{"formula": "rhombohedral boron monoselenide", "sg": "R3̄m", "xc": "PBEsol on HSE06 bands + SOC", "electron mobility averaged over all directions at 300 K [cm2/V·s]": 467.4, "μe in the basal plane at 300 K [cm2/V·s]": 510.2, "hole drift mobility μp (⊥ c, T = 300 K) [cm2/V·s]": 181.6}
{"formula": "hexagonal Co₃YB₂", "sg": "P6/mmm", "xc": "PET-OMat-S (machine-learned potential)", "remark": "without LO-TO splitting", "top zone-centre optical mode [cm-1]": 599}
{"formula": "In3Ga2Al2Sb7", "sg": "I-4m2", "xc": "DFT-LDA", "theoretical band gap Eg [eV]": 0.00}
{"formula": "Cs5F4I", "sg": "C2/m", "xc": "AM05", "enthalpy of formation [eV per atom]": -2.61}
{"formula": "orthorhombic ScSeCl", "sg": "Pmmn", "xc": "AK13", "direction-averaged optical dielectric constant": 5.216, "polarization-averaged long-wavelength refractive index": 2.284}
{"formula": "cubic GaZnCoIr", "sg": "F4̄3m", "xc": "RPA@PBEsol", "remark": "doubtful: it includes the strain energy of another functional's geometry", "enthalpy of formation [eV per atom]": -0.28}
{"formula": "tetragonal Au₃Hf₂", "sg": "P4/nmm", "xc": "r2SCAN meta-GGA", "DOS near EF (about ±0.2 eV) [states/eV per atom]": 0.302}
{"formula": "tetragonal In₂ZnSiN₄", "sg": "I4̄2m", "case": "on the lattice of ZnIn2GeN4", "xc": "MACE-MPA-0+D3(BJ) (machine-learned potential)", "remark": "without LO-TO splitting", "top zone-centre optical mode [cm-1]": 711}
{"formula": "Rb2CsKAg4Se4", "sg": "C2/m", "case": "on the lattice of Rb2CsKAg4Te4", "xc": "DFT (PBEsol)", "wavenumber of the lowest-lying optical phonon at the Brillouin zone centre (negative if imaginary) [cm-1]": 29.26}
{"formula": "tetragonal PbHgSe₂", "sg": "P4̄m2", "xc": "r2SCAN meta-GGA", "volume [Å^3/atom]": 34.5}
{"formula": "Ga2SnI6", "sg": "R3", "xc": "PBEsol+D3(BJ)", "bulk elastic modulus [GPa]": 23}
{"formula": "Ta2NbWCu2", "sg": "Cmmm", "xc": "optPBE-vdW", "DOS near EF (about ±0.2 eV) [states/eV per atom]": 0.629}
{"formula": "rhombohedral PtPdH₆", "sg": "R3̄", "case": "+1.6% biaxial strain in the (10-10) plane, other dimensions held", "xc": "r2SCAN meta-GGA", "remark": "without LO-TO splitting", "top zone-centre optical mode [cm-1]": 2080}
{"formula": "cubic InPtSi", "sg": "F4̄3m", "xc": "vdW-DF-cx", "DOS near EF (about ±0.2 eV) [states/eV per atom]": 0.342, "average electron speed at the Fermi level [10⁵ m/s]": 9.295}
{"formula": "rhombohedral AlSc₂YN₄", "sg": "R3m", "xc": "DFT (PBEsol)", "elastic stiffness c44 [GPa]": 132.9, "isotropic Poisson ratio (VRH)": 0.233, "polycrystalline P-wave velocity [km s⁻¹]": 8.895, "transverse wave speed cT in a polycrystalline solid [km s⁻¹]": 5.250, "Debye temperature from elastic constants [K]": 773.9}
{"formula": "rhombohedral BiCd₂SbO₆", "sg": "R3̄", "xc": "DFT (PBEsol)", "mh* (harmonic average over directions) [mₑ]": 1.400, "isotropic shear modulus μ (Hill approximation) [GPa]": 61.77, "VRH-averaged elastic modulus E [GPa]": 161.6, "elastic stiffness c11 [GPa]": 257.0, "elastic stiffness c12 [GPa]": 123.8}
{"formula": "hexagonal Co₅W", "sg": "P6̄2m", "xc": "HISS", "remark": "doubtful: the cell isn't fully relaxed", "volume [Å^3/atom]": 13.1}
{"formula": "MgZnSi", "sg": "F-43m", "xc": "r2SCAN meta-GGA", "crystal density [g/cm^3]": 3.513, "mean nearest-neighbour (NN) spacing [Å]": 2.625, "mean bond length at the Mg site for 4-fold coordination [Å]": 2.625, "mean bond length at the Zn site for 4-fold coordination [Å]": 2.625}
{"formula": "trigonal ZrSiC₂", "sg": "P3m1", "xc": "DFT (PBEsol)", "remark": "doubtful", "total (electronic + ionic) dielectric constant": 22.4}
{"formula": "orthorhombic In₃Pd₃Pt₃Sc₂Zr", "sg": "Imm2", "case": "+1% biaxial strain in the (100) plane", "xc": "HISS", "DOS near EF (about ±0.4 eV) [states/eV per atom]": 0.379, "total energy per atom referenced to zero strain [meV/atom]": 2.512, "average in-plane stress (tensile positive) [GPa]": 2.278}
{"formula": "rhombohedral VTa₃Nb₂", "sg": "R3̄m", "xc": "SevenNet-0 (machine-learned potential)", "isotropic shear modulus μ (Hill approximation) [GPa]": 37.69, "VRH-averaged elastic modulus E [GPa]": 104.6, "maximum zone-centre phonon frequency ω_max of the modelled cell [cm-1]": 196.9, "mixing energy relative to NbV₂ and NbTa₂ in the Fd3̄m structure [meV/atom]": 11.94, "isotropic Poisson ratio (VRH)": 0.388, "polycrystalline P-wave velocity [km s⁻¹]": 4.147}
{"formula": "WPd3Cu2", "sg": "P4/mmm", "xc": "MS-PBEl", "DOS near EF (about ±0.2 eV) [states/eV per atom]": 0.559}
{"formula": "PbZn4S2Se3", "sg": "R3m", "xc": "r2SCAN meta-GGA", "remark": "without LO-TO splitting", "top zone-centre optical mode [cm-1]": 331}
{"formula": "rhombohedral PbGe₂Si₃N₈", "sg": "R3̄m", "xc": "GLLB-SC", "theoretical lowest direct bandgap [eV]": 2.107}